DFT results

crystal	symmetry	system	measured	method	remark	result
rhombohedral Bi2 O6 Pb1 Zr1	R3, rhombohedral	-	-	DFT (LDA)	doubtful	conduction-band effective mass 0.82 m_0
orthorhombic ordered Hf0.5Ti0.5Si	Pmn21, orthorhombic	uniaxial strain ∥ [100]: +2%	-	WC	-	computed electronic band gap 0.00 eV
orthorhombic ordered Ga0.75Al0.25P	Amm2, orthorhombic	at p = 6 GPa	-	HSE06@PBE	-	computed lowest direct bandgap 2.174 eV
C36 NbCo2	-	at p = 20 GPa	-	DFT-PBEsol	-	electronic DOS in a window of about ±0.4 eV centered on the Fermi energy 1.372 states/eV per atom
trigonal ordered In0.5Ga0.5Sb	P3m1, trigonal	+1% (0001) biaxial strain	-	DFT-PBEsol	without LO-TO splitting	maximum zone-center phonon frequency (no LO-TO splitting) 206 cm⁻¹
orthorhombic Co5 Ir1 Ta2	Amm2, orthorhombic	-	-	DFT-PBEsol	-	lattice parameter a 4.164 Å; cell parameter along the b axis 5.220 Å; c 8.949 Å; mass density 14.49 g/cm^3; mean NN distance 2.486 Å; d_min(Ta–first shell) 2.517 Å
cubic barium titanate	Pm-3m, cubic	in the PbTiO3 lattice	unstrained BaTiO3 (Pm-3m): band gap 3.41 eV (thermal gap from high-temperature equilibrium conductivity (above 600 C), conductivity minimum vs PO2)	GW (G₀W₀@PBE)	-	computed electronic band gap 3.13 eV
rhombohedral manganese sulfide (MnS)	R-3m, rhombohedral	(0001) in-plane biaxial strain of -3.6%, no out-of-plane cell relaxation	-	DFT-PBEsol	-	net spin moment 0.00 μ_B/atom
vanadium diselenide (VSe2)	-	freestanding sheet, in the NbSe2 lattice	-	DFT-PBE	-	conduction band minimum below the vacuum level 5.32 eV
C54 niobium disilicide	-	-	-	CHGNet 0.3.0 (machine-learned potential)	-	frequency of the lowest Γ-point optical mode (negative values denote imaginary frequencies) -107.6 cm⁻¹
hexagonal Eu1 Ga4 Pt4	P63/mmc, hexagonal	-	-	PBE+U	-	formation energy per atom -0.65 eV atom⁻¹
monoclinic Ni1 Ru1 Si2	P21, monoclinic	-	-	DFT-PBEsol	doubtful	G_Hill 106.1 GPa; Young's modulus E in the Hill approximation 276.3 GPa; polycrystalline Poisson's ratio ν (Hill average) 0.302; longitudinal sound speed in the polycrystalline material 7.062 km/s; polycrystalline shear wave velocity 3.763 km/s; Θ_D (elastic) 547.3 K